Relaxed structures from a DFT study of an O vacancy near the interface of amorphous Al2O3 on monolayer WSe2

They can include metastable forms and reference structures, such as a clean host or a free molecule. Learned potentials proposed many of the starting structures, and made any amorphous part.

A periodic cell (Al64H8O99Se32W16, charge +2), relaxed in r2SCAN+rVV10:
219
Lattice="13.1978 0 0 0 11.4296 0 0 0 19.3007" pbc="T T T"
Se 3.794 0.798 1.542
Se 3.791 6.494 1.523
Se 7.103 6.503 1.547
Se 2.137 9.367 1.538
Se 5.443 9.373 1.527
Se 0.512 0.788 1.575
Se 7.102 0.811 1.559
Se 10.397 0.817 1.613
Se 5.452 3.648 1.558
Se 2.133 3.651 1.551
Se 8.74 3.676 1.597
Se 12.023 3.699 1.628
Se 0.472 6.509 1.559
Se 10.385 6.54 1.612
Se 8.748 9.377 1.552
Se 12.036 9.371 1.552
W 0.497 2.708 3.243
W 3.79 2.702 3.217
W 7.095 2.708 3.247
W 2.143 5.56 3.209
W 5.439 5.562 3.211
W 0.491 8.412 3.214
W 3.796 8.398 3.186
W 7.084 8.412 3.2
W 10.392 8.438 3.246
W 2.16 11.272 3.22
W 5.442 11.277 3.209
W 8.715 11.262 3.237
W 12.083 11.256 3.23
W 10.386 2.747 3.271
W 8.734 5.576 3.259
W 12.039 5.589 3.274
Se 0.524 0.801 4.886
Se 3.802 0.801 4.886
Se 7.069 0.794 4.9
Se 10.414 0.785 4.854
Se 2.153 3.666 4.893
Se 5.427 3.665 4.891
Se 8.722 3.678 4.937
Se 12.058 3.676 4.937
Se 0.515 6.517 4.899
Se 3.788 6.507 4.87
Se 7.066 6.528 4.894
Se 10.382 6.541 4.933
Se 8.711 9.349 4.88
Se 2.164 9.351 4.856
Se 5.422 9.359 4.856
Se 12.06 9.364 4.899
H 1.433 8.497 7.039
H 1.711 0.196 7.22
Al 10.546 0.459 7.293
H 7.491 8.752 7.478
O 9.814 10.293 7.725
H 9.546 6.578 7.85
O 1.404 7.951 7.845
O 7.016 9.548 7.768
O 1.565 10.838 7.771
O 12.195 0.699 7.855
O 9.091 1.123 7.886
O 1.356 2.208 7.947
O 4.34 7.649 8
O 6.884 3.459 8.179
O 9.502 5.671 8.163
O 6.823 6.079 8.226
O 12.098 6.252 8.208
O 12.259 9.168 8.162
Al 8.152 10.938 8.347
O 4.318 2.083 8.37
O 6.8 0.692 8.457
Al 5.396 9.057 8.484
O 4.358 10.497 8.522
Al 12.939 2.276 8.565
O 11.84 3.531 8.559
Al 12.959 7.604 8.6
Al 13.103 10.714 8.609
Al 7.982 2.18 8.703
Al 5.261 3.522 8.805
O 4.168 4.899 8.766
Al 7.97 4.914 8.783
Al 2.818 7.642 8.832
Al 11.071 5.031 8.907
Al 5.333 6.393 8.941
Al 5.142 0.602 8.959
Al 2.665 2.213 9.018
Al 10.737 9.58 9.018
O 9.193 3.513 9.127
Al 2.575 10.512 9.297
O 2.163 6.39 9.819
O 5.959 8.086 9.81
O 10.001 8.339 9.926
O 2.814 0.689 10.039
O 0.945 10.131 9.953
O 11.744 10.737 9.996
O 3.122 8.896 10.105
O 8.461 10.521 10.089
O 0.012 1.765 10.33
O 2.413 3.356 10.392
O 13.086 7.707 10.449
Al 3.232 5.048 10.458
O 7.963 1.878 10.595
O 5.475 3.304 10.566
O 5.249 0.645 10.71
O 7.702 4.808 10.671
O 10.863 5.536 10.685
O 4.974 5.985 10.73
Al 8.903 3.466 10.848
Al 8.618 8.961 11.113
Al 12.932 9.531 11.143
Al 12.044 0.71 11.26
Al 1.248 6.897 11.321
Al 10.857 7.324 11.282
Al 8.65 0.257 11.464
Al 6.283 1.882 11.503
Al 1.257 2.399 11.507
Al 5.864 7.605 11.481
Al 6.091 4.708 11.585
Al 3.709 0.664 11.657
O 10.324 0.848 11.715
O 9.154 7.439 11.918
Al 3.26 8.846 11.879
O 6.96 8.907 12.015
O 11.497 8.936 12.021
O 10.15 3.32 12.058
O 2.275 5.692 12.09
O 12.993 10.924 12.217
O 1.561 8.417 12.402
O 3.708 10.445 12.431
O 7.159 0.53 12.5
O 1.979 0.996 12.507
Al 10.858 4.903 12.45
O 9.043 10.075 12.533
O 6.58 6.308 12.644
O 4.463 7.793 12.59
O 6.777 3.296 12.674
O 12.565 1.827 12.811
O 4.374 1.913 12.809
O 11.621 6.518 12.768
O 1.736 3.361 12.961
O 4.644 4.719 13.008
Al 8.244 6.734 13.174
Al 10.605 1.837 13.309
Al 10.665 9.86 13.31
O 9.094 5.214 13.457
Al 0.385 0.469 13.579
Al 7.389 9.586 13.64
O 11.937 4.203 13.722
Al 2.712 4.894 13.685
Al 5.057 6.43 13.764
Al 2.787 1.936 13.916
O 8.787 2.172 13.882
Al 5.324 3.199 13.914
Al 8.135 3.811 13.989
Al 7.534 0.993 14.15
Al 0.287 3.434 14.14
O 10.86 11.421 14.117
Al 1.266 8.868 14.169
Al 4.007 10.381 14.177
Al 11.784 7.065 14.403
O 7.963 8.005 14.378
O 10.878 8.61 14.578
O 5.635 9.927 14.616
O 3.548 6.134 14.739
O 0.598 10.448 14.676
O 1.009 1.825 14.819
O 1.269 4.853 14.781
O 2.936 9.073 14.795
O 7.961 10.853 14.79
O 3.382 0.462 14.872
O 6.146 1.774 14.936
O 3.658 3.27 14.865
O 6.646 4.272 14.881
O 0.245 7.635 14.902
O 10.994 2.244 15.052
Al 11.183 4.005 15.386
O 5.852 6.921 15.396
O 11.148 5.896 15.585
Al 10.694 0.596 15.82
O 9.4 4.115 15.972
O 12.795 3.567 16.14
Al 7.597 7.59 16.114
Al 4.4 6.387 16.268
Al 10.585 8.884 16.324
Al 5.811 10.103 16.41
O 12.348 0.49 16.529
O 8.983 1.149 16.46
Al 0.884 4.773 16.502
Al 0.285 10.535 16.535
Al 0.396 1.872 16.643
Al 6.642 4.648 16.589
Al 3.08 8.924 16.627
O 9.961 10.443 16.637
Al 8.266 10.881 16.563
Al 3.266 0.49 16.654
Al 6.114 1.729 16.715
Al 3.632 3.45 16.658
Al 9.66 5.878 16.742
O 9.418 7.649 16.675
Al 0.278 7.778 16.755
O 7.22 9.18 16.822
O 4.844 4.757 16.939
O 7.763 5.939 16.904
O 12.227 9.016 16.945
O 4.111 10.352 16.928
O 1.415 9.142 17.004
O 6.613 0.113 17.09
O 1.575 0.467 17.066
O 4.354 1.867 17.123
Al 8.982 2.757 17.082
O 1.977 3.514 17.141
O 7.166 3.06 17.3
O 3.79 7.561 17.305
O 0.526 6.212 17.358
O 10.286 2.78 18.246
O 10.485 5.365 18.209
H 11.879 2.356 18.335
H 11.369 5.733 18.321
O 12.886 2.215 18.36
H 10.46 3.74 18.437
H 0.069 2.944 18.868

A periodic cell (Al64H8O99Se32W16, charge +2), relaxed in r2SCAN+rVV10:
219
Lattice="13.1978 0 0 0 11.4296 0 0 0 19.3007" pbc="T T T"
Se 3.854 6.423 1.549
Se 5.507 9.302 1.548
Se 0.58 0.716 1.607
Se 3.857 0.728 1.568
Se 7.167 0.743 1.581
Se 10.466 0.75 1.637
Se 2.197 3.581 1.58
Se 5.516 3.577 1.586
Se 8.803 3.608 1.629
Se 0.537 6.438 1.594
Se 7.17 6.43 1.571
Se 10.457 6.469 1.647
Se 2.2 9.296 1.565
Se 8.817 9.306 1.574
Se 12.104 9.302 1.582
Se 12.085 3.636 1.665
W 3.853 2.631 3.244
W 2.21 5.49 3.239
W 5.505 5.493 3.236
W 0.557 8.343 3.247
W 3.859 8.328 3.209
W 7.15 8.343 3.22
W 2.227 11.198 3.248
W 5.507 11.207 3.231
W 0.564 2.637 3.274
W 7.16 2.637 3.275
W 10.448 2.676 3.301
W 8.799 5.507 3.288
W 12.107 5.521 3.312
W 10.46 8.369 3.274
W 8.781 11.192 3.257
W 12.148 11.187 3.261
Se 0.593 0.728 4.913
Se 3.869 0.728 4.912
Se 7.136 0.721 4.922
Se 10.47 0.714 4.878
Se 2.219 3.595 4.923
Se 5.491 3.595 4.916
Se 0.585 6.449 4.935
Se 3.857 6.439 4.896
Se 7.131 6.462 4.916
Se 2.232 9.276 4.889
Se 5.487 9.288 4.875
Se 8.774 9.279 4.9
Se 12.125 9.295 4.932
Se 8.785 3.608 4.966
Se 12.122 3.602 4.969
Se 10.446 6.475 4.963
H 1.605 8.28 7.084
H 1.723 0.009 7.182
Al 10.589 0.419 7.335
H 7.518 8.746 7.461
O 7.031 9.543 7.732
O 9.819 10.257 7.719
O 12.265 0.72 7.759
H 9.615 6.516 7.822
O 1.542 10.74 7.828
O 9.129 1.1 7.904
O 1.389 2.185 7.905
O 1.494 7.844 7.948
O 6.985 3.434 8.141
O 4.39 7.623 8.053
O 9.598 5.616 8.156
O 6.99 6.101 8.177
O 12.185 6.252 8.246
O 12.268 9.176 8.247
O 4.346 2.019 8.303
Al 8.168 10.922 8.324
O 6.815 0.68 8.443
Al 12.975 2.264 8.525
O 4.354 4.899 8.504
Al 5.438 9.04 8.491
Al 5.335 3.46 8.607
O 11.904 3.541 8.59
Al 13.001 7.635 8.624
O 4.364 10.437 8.58
Al 8.039 2.152 8.733
Al 13.066 10.745 8.684
Al 8.062 4.889 8.785
Al 5.161 0.553 8.949
Al 11.152 5.041 8.941
Al 5.487 6.392 8.863
Al 2.899 7.469 8.947
Al 2.689 2.099 8.968
Al 10.73 9.608 9.072
O 9.237 3.475 9.196
Al 2.544 10.412 9.334
O 6.083 8.098 9.802
O 2.399 6.074 9.902
O 9.951 8.357 9.931
O 11.598 10.957 9.858
O 2.815 0.616 10.022
O 0.89 10.174 10.046
O 8.412 10.537 10.081
Al 3.663 4.721 10.211
O 3.051 8.79 10.165
O 0.03 1.752 10.309
O 2.49 3.275 10.325
O 5.249 3.476 10.446
O 0.101 7.648 10.43
O 7.895 1.892 10.61
O 5.044 6.002 10.624
O 5.226 0.695 10.692
O 7.695 4.787 10.66
O 10.906 5.575 10.701
Al 8.878 3.445 10.908
Al 1.21 6.523 11.133
Al 8.54 8.974 11.09
Al 11.985 0.714 11.189
Al 10.767 7.35 11.3
Al 0.018 9.401 11.408
Al 8.627 0.25 11.47
Al 6.234 1.866 11.544
Al 1.291 2.382 11.452
Al 5.822 7.641 11.475
Al 6.104 4.742 11.569
Al 3.682 0.64 11.652
O 10.278 0.906 11.717
O 9.057 7.443 11.885
O 11.553 8.925 11.924
Al 3.138 8.831 11.954
O 6.898 8.959 12.038
O 10.165 3.363 12.079
O 12.833 10.959 12.255
O 3.735 10.434 12.422
O 7.137 0.526 12.512
O 1.94 0.99 12.5
Al 10.833 4.947 12.484
O 1.889 6.029 12.542
O 1.422 8.811 12.488
O 9.065 10.079 12.495
O 6.619 3.29 12.591
O 6.525 6.327 12.638
O 4.393 7.77 12.574
O 4.327 1.912 12.783
O 12.561 1.917 12.82
O 11.488 6.577 12.811
O 1.727 3.406 12.878
O 4.534 4.78 12.97
Al 8.186 6.756 13.178
Al 10.733 9.924 13.228
Al 10.579 1.88 13.297
O 9.074 5.264 13.479
Al 0.314 0.506 13.591
Al 7.355 9.629 13.647
Al 2.595 4.969 13.748
O 11.927 4.279 13.766
Al 4.978 6.439 13.765
Al 2.76 1.956 13.901
O 8.737 2.248 13.857
Al 5.285 3.243 13.876
Al 0.25 3.4 13.999
O 10.831 0.05 14.104
Al 7.509 1.05 14.149
Al 3.984 10.405 14.178
Al 8.289 3.902 14.282
Al 1.22 8.938 14.258
Al 11.76 7.102 14.425
O 7.922 8.038 14.371
O 10.895 8.689 14.545
O 5.607 9.957 14.638
O 0.534 10.511 14.724
O 0.968 1.873 14.813
O 3.502 6.141 14.806
O 2.915 9.105 14.829
O 7.939 10.899 14.775
O 3.344 0.483 14.868
O 6.106 1.813 14.923
O 3.633 3.285 14.855
O 6.636 4.304 14.86
O 1.2 4.729 14.852
O 0.212 7.662 14.947
O 10.966 2.299 15.035
Al 11.204 4.037 15.43
O 5.815 6.93 15.402
O 11.101 5.929 15.616
Al 10.665 0.649 15.809
O 9.32 4.117 15.913
Al 7.554 7.636 16.1
O 12.68 3.587 16.345
Al 4.365 6.428 16.302
Al 10.562 8.951 16.29
O 8.934 1.201 16.424
Al 5.772 10.143 16.429
O 12.305 0.546 16.544
Al 8.233 10.923 16.546
Al 3.58 3.472 16.645
Al 6.58 4.699 16.575
Al 0.812 4.752 16.56
O 9.386 7.716 16.644
O 9.931 10.503 16.63
Al 0.239 10.586 16.567
Al 3.225 0.524 16.651
Al 6.066 1.766 16.698
Al 0.371 1.924 16.672
Al 9.621 5.956 16.742
Al 3.053 8.966 16.662
Al 0.24 7.803 16.789
O 7.188 9.221 16.822
O 4.797 4.782 16.95
O 7.74 5.973 16.877
O 12.187 9.051 16.967
O 1.379 9.175 17.017
O 4.078 10.399 16.954
O 6.585 0.158 17.085
O 1.538 0.497 17.071
O 4.315 1.897 17.118
Al 8.919 2.781 17.108
O 1.93 3.485 17.17
O 7.115 3.107 17.289
O 3.797 7.62 17.343
O 0.516 6.234 17.377
O 10.226 2.793 18.246
O 10.388 5.382 18.206
H 11.289 5.706 18.322
O 12.898 2.136 18.446
H 11.91 2.302 18.398
H 10.407 3.744 18.454
H 0.077 2.871 18.95

A periodic cell (Al64H8O99Se32W16, charge +2), relaxed in HSE06+D3(BJ):
219
Lattice="13.1978 0 0 0 11.4296 0 0 0 19.3007" pbc="T T T"
Se 0.511 0.749 1.618
Se 3.797 0.756 1.593
Se 7.103 0.767 1.613
Se 2.137 3.609 1.601
Se 5.455 3.606 1.61
Se 8.741 3.632 1.647
Se 0.475 6.465 1.608
Se 3.794 6.453 1.575
Se 7.105 6.46 1.6
Se 2.139 9.326 1.59
Se 5.445 9.33 1.582
Se 8.748 9.334 1.606
Se 12.037 9.327 1.601
Se 10.395 0.774 1.663
Se 12.025 3.654 1.672
Se 10.387 6.495 1.661
W 2.145 5.518 3.244
W 5.441 5.519 3.25
W 0.492 8.37 3.249
W 3.796 8.357 3.226
W 7.086 8.369 3.241
W 5.442 11.235 3.249
W 0.499 2.666 3.276
W 3.792 2.659 3.253
W 7.097 2.664 3.285
W 10.388 2.704 3.305
W 8.735 5.532 3.295
W 12.043 5.544 3.307
W 10.394 8.394 3.282
W 2.16 11.232 3.254
W 8.716 11.219 3.278
W 12.084 11.214 3.264
Se 10.417 0.743 4.872
Se 0.525 0.759 4.904
Se 3.801 0.759 4.908
Se 7.069 0.751 4.923
Se 2.155 3.623 4.914
Se 5.428 3.622 4.914
Se 0.518 6.475 4.92
Se 3.79 6.464 4.893
Se 7.068 6.483 4.918
Se 2.162 9.312 4.877
Se 5.423 9.317 4.881
Se 8.715 9.304 4.906
Se 12.062 9.321 4.918
Se 8.724 3.634 4.957
Se 12.061 3.633 4.954
Se 10.385 6.497 4.952
H 1.436 8.498 7.045
H 1.69 0.202 7.232
Al 10.533 0.461 7.311
H 7.471 8.787 7.453
O 9.808 10.301 7.746
O 7.001 9.564 7.782
O 1.548 10.853 7.787
O 12.173 0.722 7.883
O 9.068 1.119 7.877
H 9.529 6.576 7.888
O 1.401 7.969 7.857
O 1.338 2.219 7.97
O 4.336 7.657 8.004
O 6.873 3.454 8.175
O 9.499 5.67 8.19
O 6.817 6.066 8.241
O 12.095 6.291 8.229
O 12.253 9.193 8.186
O 4.311 2.09 8.368
Al 8.143 10.946 8.358
O 6.787 0.694 8.469
Al 5.383 9.065 8.491
O 4.347 10.504 8.532
Al 12.926 2.297 8.592
O 11.85 3.567 8.595
Al 12.961 7.634 8.621
Al 13.09 10.739 8.63
Al 7.966 2.176 8.701
Al 5.257 3.528 8.805
O 4.166 4.902 8.766
Al 7.963 4.902 8.789
Al 2.819 7.659 8.836
Al 11.085 5.066 8.927
Al 5.329 6.397 8.943
Al 5.129 0.61 8.965
Al 2.662 2.224 9.016
Al 10.73 9.597 9.04
O 9.174 3.497 9.123
Al 2.561 10.526 9.306
O 2.178 6.403 9.82
O 5.942 8.086 9.808
O 9.998 8.353 9.941
O 2.812 0.704 10.041
O 0.935 10.16 9.968
O 11.736 10.752 10.016
O 3.108 8.912 10.107
O 8.464 10.529 10.095
O 0.002 1.782 10.353
O 2.42 3.365 10.386
Al 3.237 5.056 10.455
O 13.113 7.73 10.461
O 7.958 1.873 10.592
O 5.472 3.301 10.56
O 5.241 0.651 10.713
O 7.695 4.796 10.669
O 10.859 5.552 10.698
O 4.972 5.983 10.725
Al 8.892 3.458 10.84
Al 8.618 8.973 11.119
Al 12.914 9.547 11.139
Al 12.038 0.725 11.287
Al 1.277 6.92 11.318
Al 10.834 7.332 11.301
Al 8.649 0.263 11.467
Al 6.284 1.883 11.488
Al 1.28 2.402 11.49
Al 5.865 7.608 11.475
Al 6.083 4.706 11.573
Al 3.706 0.673 11.656
O 10.314 0.862 11.719
O 9.133 7.446 11.914
Al 3.266 8.859 11.881
O 6.959 8.914 12.004
O 11.489 8.94 12.023
O 10.121 3.333 12.064
O 2.277 5.69 12.077
O 12.979 10.927 12.228
O 1.583 8.417 12.408
O 3.705 10.457 12.425
O 7.155 0.535 12.489
O 1.969 1.002 12.498
Al 10.83 4.912 12.458
O 9.039 10.083 12.532
O 6.573 6.311 12.627
O 4.466 7.799 12.574
O 6.769 3.289 12.656
O 12.535 1.819 12.83
O 4.356 1.922 12.8
O 11.581 6.525 12.782
O 1.719 3.362 12.945
O 4.646 4.717 12.987
Al 8.227 6.741 13.168
Al 10.593 1.84 13.318
Al 10.66 9.872 13.307
O 9.071 5.223 13.453
Al 0.381 0.48 13.575
Al 7.382 9.596 13.628
O 11.921 4.203 13.715
Al 2.704 4.891 13.671
Al 5.051 6.423 13.74
Al 2.775 1.946 13.901
O 8.774 2.178 13.883
Al 5.313 3.199 13.892
Al 8.112 3.81 13.939
O 10.834 0 14.115
Al 7.521 1.002 14.136
Al 0.273 3.435 14.128
Al 1.263 8.881 14.159
Al 3.999 10.398 14.168
Al 11.769 7.079 14.404
O 7.952 8.016 14.363
O 10.872 8.627 14.574
O 5.627 9.945 14.593
O 3.547 6.13 14.713
O 0.598 10.458 14.663
O 1.003 1.832 14.806
O 3.647 3.281 14.841
O 6.642 4.269 14.849
O 1.26 4.853 14.758
O 2.932 9.088 14.776
O 7.944 10.865 14.776
O 3.37 0.476 14.854
O 6.133 1.78 14.914
O 0.233 7.652 14.881
O 10.978 2.251 15.058
Al 11.177 4.014 15.38
O 5.849 6.915 15.363
O 11.147 5.905 15.584
Al 10.681 0.6 15.812
O 9.414 4.13 15.984
O 12.797 3.567 16.123
Al 7.594 7.602 16.094
Al 4.402 6.393 16.236
Al 10.579 8.894 16.317
Al 5.808 10.123 16.378
O 12.342 0.488 16.505
O 8.981 1.153 16.458
Al 6.644 4.657 16.549
Al 0.884 4.779 16.48
Al 0.283 10.541 16.511
Al 8.257 10.893 16.544
Al 3.256 0.505 16.63
Al 0.376 1.869 16.622
Al 3.632 3.463 16.632
Al 3.079 8.937 16.602
O 9.949 10.449 16.628
Al 6.109 1.743 16.69
Al 9.654 5.886 16.735
O 9.411 7.657 16.656
Al 0.274 7.787 16.729
O 7.207 9.192 16.797
O 4.848 4.764 16.907
O 7.755 5.952 16.872
O 12.225 9.023 16.931
O 4.107 10.368 16.896
O 1.567 0.479 17.046
O 1.413 9.149 16.976
O 6.607 0.127 17.068
O 4.348 1.879 17.096
Al 8.983 2.767 17.067
O 1.988 3.545 17.127
O 7.163 3.071 17.267
O 0.534 6.224 17.322
O 3.795 7.573 17.262
O 10.448 5.39 18.219
O 12.869 2.208 18.347
H 11.871 2.36 18.334
O 10.261 2.792 18.255
H 11.324 5.759 18.346
H 10.425 3.747 18.445
H 0.065 2.904 18.881

A periodic cell (Al64H8O99Se32W16, charge +1, net moment 1 μB), relaxed in HSE06+D3(BJ):
219
Lattice="13.1978 0 0 0 11.4296 0 0 0 19.3007" pbc="T T T"
Se 3.783 0.738 1.626
Se 7.087 0.747 1.64
Se 2.124 3.589 1.635
Se 5.438 3.584 1.641
Se 0.463 6.447 1.639
Se 3.779 6.433 1.606
Se 7.087 6.44 1.624
Se 2.124 9.305 1.62
Se 5.429 9.313 1.611
Se 8.733 9.318 1.628
Se 12.026 9.316 1.633
Se 0.494 0.727 1.655
Se 10.383 0.755 1.69
Se 8.728 3.607 1.67
Se 12.011 3.632 1.704
Se 10.374 6.473 1.679
W 0.487 2.646 3.309
W 3.777 2.638 3.289
W 7.084 2.642 3.312
W 10.372 2.679 3.334
W 2.132 5.498 3.277
W 5.428 5.499 3.279
W 8.72 5.51 3.314
W 12.03 5.524 3.331
W 3.782 8.338 3.256
W 0.478 8.352 3.281
W 7.073 8.351 3.265
W 10.378 8.379 3.302
W 2.147 11.209 3.285
W 5.43 11.215 3.281
W 8.705 11.202 3.305
W 12.062 11.201 3.304
Se 0.515 0.737 4.936
Se 3.788 0.735 4.942
Se 10.388 0.73 4.921
Se 2.14 3.604 4.949
Se 5.419 3.6 4.945
Se 3.778 6.445 4.924
Se 0.5 6.455 4.949
Se 7.058 6.466 4.939
Se 2.149 9.287 4.913
Se 5.413 9.296 4.912
Se 8.699 9.286 4.931
Se 12.043 9.302 4.95
Se 7.06 0.733 4.953
Se 8.71 3.615 4.981
Se 12.044 3.614 4.979
Se 10.37 6.484 4.962
H 1.428 8.336 7.149
H 1.65 11.403 7.242
Al 10.534 0.474 7.427
H 9.543 6.377 7.487
O 12.247 0.676 7.731
O 9.729 10.322 7.708
H 7.462 8.544 7.765
O 1.394 2.168 7.921
O 1.33 7.801 7.948
O 6.984 9.381 7.852
O 1.463 10.68 7.852
O 9.459 5.562 7.98
O 9.132 1.207 8.063
O 4.224 7.525 8.08
O 6.825 6.138 8.15
O 6.664 0.49 8.324
O 7.104 3.429 8.272
O 12.022 6.175 8.336
O 12.152 9.126 8.289
O 4.32 1.946 8.368
O 11.806 3.436 8.422
Al 8.073 10.931 8.366
Al 12.964 2.222 8.494
O 4.347 4.707 8.516
Al 5.321 8.944 8.491
O 4.249 10.335 8.598
Al 5.407 3.314 8.688
Al 12.859 7.564 8.675
Al 12.983 10.691 8.693
Al 10.955 4.882 8.825
Al 7.941 5.004 8.797
Al 5.323 6.305 8.902
Al 5.095 0.438 8.97
Al 2.656 2.042 9.035
Al 8.335 2.386 9.017
Al 2.719 7.426 8.974
Al 10.611 9.633 9.081
Al 2.47 10.355 9.366
O 9.357 3.77 9.486
O 2.199 5.945 9.755
O 5.87 7.995 9.839
O 11.514 10.982 9.826
O 9.906 8.312 9.911
O 2.784 0.543 10.039
Al 3.462 4.704 10.113
O 0.799 10.148 10.066
O 8.506 10.518 10.08
O 2.923 8.725 10.184
O 0.01 1.726 10.253
O 2.454 3.214 10.394
O 5.438 3.293 10.485
O 0.071 7.553 10.45
O 7.887 1.755 10.571
O 7.609 5.035 10.639
O 4.832 5.834 10.62
O 5.204 0.619 10.717
O 10.697 5.548 10.678
Al 0.972 6.147 11.083
Al 8.634 9.006 11.124
Al 11.988 0.699 11.167
Al 9.243 4.452 11.194
Al 10.764 7.333 11.287
Al 8.659 0.316 11.426
Al 6.295 1.841 11.428
Al 0.012 9.296 11.409
Al 6.003 4.724 11.528
Al 5.809 7.754 11.527
Al 1.108 2.403 11.586
Al 3.659 0.614 11.654
O 10.307 0.959 11.71
O 11.525 8.885 11.839
O 9.116 7.469 11.939
Al 3.052 8.745 11.962
O 6.976 8.992 11.991
O 10.467 3.498 12.129
Al 11.652 4.814 12.212
O 12.712 10.867 12.301
O 2.036 6.082 12.396
O 3.68 10.386 12.4
O 7.159 0.485 12.496
O 1.909 0.982 12.52
O 1.375 8.849 12.54
O 9.144 10.116 12.501
O 6.648 3.278 12.605
O 6.458 6.39 12.575
O 4.4 7.811 12.596
O 12.665 1.876 12.659
O 11.682 6.528 12.689
O 4.302 1.89 12.794
O 1.792 3.422 12.987
O 4.567 4.748 12.99
O 8.772 5.118 13.083
Al 8.126 6.752 13.111
Al 10.884 10.018 13.137
Al 10.621 1.962 13.23
Al 0.311 0.501 13.56
Al 7.461 9.671 13.594
Al 2.688 5.053 13.664
O 8.783 2.236 13.776
Al 7.966 3.78 13.831
O 12.257 4.314 13.782
Al 5.03 6.455 13.752
Al 2.787 1.937 13.898
Al 5.239 3.191 13.863
O 10.926 0.111 14.079
Al 7.559 1.028 14.098
Al 4.019 10.388 14.132
Al 0.499 3.52 14.304
Al 11.851 7.129 14.318
O 7.946 8.036 14.313
Al 1.254 8.985 14.285
O 11.018 8.728 14.441
O 5.659 9.991 14.586
O 0.568 10.55 14.734
O 1.017 1.859 14.841
O 6.593 4.314 14.811
O 3.592 6.189 14.767
O 2.953 9.115 14.829
O 8.005 10.911 14.762
O 3.383 0.457 14.857
O 6.185 1.815 14.885
O 3.696 3.214 14.9
O 0.274 7.675 14.939
O 11.051 2.359 14.955
O 1.455 4.867 14.963
Al 11.269 4.096 15.321
O 5.886 6.945 15.388
O 11.171 5.973 15.475
Al 10.736 0.698 15.754
O 9.498 4.21 15.937
Al 7.627 7.656 16.055
O 12.852 3.626 16.2
Al 10.635 8.974 16.18
Al 4.438 6.436 16.276
O 9.049 1.242 16.402
Al 5.854 10.181 16.362
O 12.353 0.578 16.546
Al 6.668 4.726 16.505
O 9.468 7.729 16.529
Al 8.32 10.961 16.514
Al 3.296 0.527 16.63
Al 0.946 4.817 16.638
Al 3.111 8.977 16.645
O 10.007 10.519 16.558
Al 0.283 10.607 16.556
Al 6.153 1.795 16.659
Al 0.416 1.912 16.679
Al 3.668 3.481 16.66
Al 9.715 5.956 16.667
O 7.817 6.001 16.829
Al 0.277 7.831 16.765
O 7.255 9.242 16.777
O 4.881 4.801 16.932
O 12.238 9.09 16.921
O 4.159 10.399 16.934
O 6.676 0.186 17.046
Al 9.033 2.86 17.015
O 1.43 9.195 16.998
O 1.602 0.52 17.084
O 4.402 1.891 17.117
O 7.211 3.138 17.212
O 2.044 3.559 17.255
O 3.81 7.602 17.311
O 0.504 6.278 17.416
O 10.276 2.892 18.243
O 10.536 5.512 18.155
H 11.431 5.846 18.242
O 12.891 2.238 18.404
H 11.901 2.416 18.368
H 10.46 3.845 18.412
H 0.093 2.909 18.965
